First-principles data

Q: What does DFT (PBEsol) give for Gd substituting for Mo in scheelite-type SrMoO4 in I41/a (1 in 4)?
A: The total spin magnetic moment of the cell is 4 μ_B and the maximum local spin moment is 6.592 μ_B.

Q: What does AM05 give for a neutral Mg-on-Zr antisite in MgZrRhIn in F-43m (32-atom cell) (remark: doubtful: the moment doesn't fit the electron count, so bands are partly filled on this k-mesh)?
A: The total spin magnetic moment of the cell is 0.830 μ_B and the maximum local spin moment is 0.042 μ_B.

Q: What does DFT (PBEsol) give for carbon on the nitrogen site in Ca2LiNSe in #123 (1/8 substitution)?
A: The total spin magnetic moment of the cell is 1 μ_B and the maximum local spin moment is 0.458 μ_B.

Task: estimate the r2SCAN meta-GGA result for Sb substituting for Co in Sr2CoGe2O7 in P-421m (1 in 4).
Answer: total spin magnetic moment of the cell 10 μ_B and maximum local spin moment 2.556 μ_B